{"compound": "Mg2CaF6(20-1)", "space_group": "#12", "method": "DFT (r2SCAN)", "surface energy per unit area [J m-2]": 0.60}
{"compound": "Mg3Rh2Cu2CdSb4", "space_group": "P-4m2", "system": "(112) surface", "method": "r²SCAN+rVV10", "surface energy per unit area [J m-2]": 1.22}
{"compound": "ZnCo8V12Si3(10-14)", "space_group": "#166", "method": "DFT (r2SCAN)", "surface energy per unit area [J m-2]": 2.54}
{"compound": "Hg2Zr3C2(0001)", "space_group": "#166", "method": "DFT (r2SCAN)", "surface energy per unit area [J m-2]": 0.96}
{"compound": "OsHf16Zn15O48(01-12)", "space_group": "#146", "method": "DFT (r2SCAN)", "remark": "may be polar", "surface energy per unit area [J m-2]": 1.56}
{"compound": "MoIn23As8Te24(110)", "space_group": "#8", "method": "r²SCAN+rVV10", "surface energy per unit area [J m-2]": 0.43}
{"compound": "half-Heusler CoMnSb(210)", "method": "DFT (r2SCAN)", "surface energy per unit area [J m-2]": 1.50}
{"compound": "InYSe3(010)", "space_group": "#36", "method": "r²SCAN+rVV10", "surface energy per unit area [J m-2]": 0.13}
{"compound": "molybdic anhydride (MoO3)", "space_group": "#161", "system": "(11-20) surface", "method": "DFT (r2SCAN)", "surface energy per unit area [J m-2]": 0.59}
{"compound": "AlCuGe2N4(230)", "space_group": "#7", "method": "DFT (r2SCAN)", "remark": "may be polar", "surface energy per unit area [J m-2]": 1.86}
{"compound": "Bi4O4Se3(001)", "space_group": "#38", "method": "r²SCAN+rVV10", "remark": "may be polar", "surface energy per unit area [J m-2]": 0.65}
{"compound": "AlTm3O6(0001)", "space_group": "#148", "method": "DFT (r2SCAN)", "surface energy per unit area [J m-2]": 1.66}
{"compound": "SnZnRu2(103)", "space_group": "#123", "method": "r²SCAN+rVV10", "surface energy per unit area [J m-2]": 1.96}
{"compound": "Rh3La4(110)", "space_group": "#220", "method": "r²SCAN+rVV10", "surface energy per unit area [J m-2]": 1.08}
{"compound": "Ni18Ge7Si2", "space_group": "R3m", "system": "(10-11) surface, no spin", "method": "DFT (r2SCAN)", "surface energy per unit area [J m-2]": 1.57}
{"compound": "SrScGe", "space_group": "I4/mmm", "system": "(001) surface", "method": "DFT (r2SCAN)", "surface energy per unit area [J m-2]": 0.40}
{"compound": "Re3W2O2N8H5(100)", "space_group": "#8", "method": "r²SCAN+rVV10", "remark": "may be polar", "surface energy per unit area [J m-2]": 5.26}
{"compound": "TaTi2LiN4(001)", "space_group": "#51", "method": "DFT (r2SCAN)", "surface energy per unit area [J m-2]": 1.27}
{"compound": "V32N3(20-3)", "space_group": "#10", "method": "DFT (r2SCAN)", "surface energy per unit area [J m-2]": 2.69}
{"compound": "MoNbO4(010)", "space_group": "#13", "method": "DFT (r2SCAN)", "surface energy per unit area [J m-2]": 1.43}
{"compound": "AlNdSrGeO6(111)", "space_group": "#11", "method": "DFT (r2SCAN)", "surface energy per unit area [J m-2]": 1.43}
{"compound": "Ir2BaO6(10-12)", "space_group": "#193", "method": "DFT (r2SCAN)", "surface energy per unit area [J m-2]": 0.79}
{"compound": "PtTa3(001)", "space_group": "#129", "method": "DFT (r2SCAN)", "surface energy per unit area [J m-2]": 2.05}
{"compound": "PbAl7Ga7CdAs16(100)", "space_group": "#5", "method": "DFT (r2SCAN)", "surface energy per unit area [J m-2]": 0.76}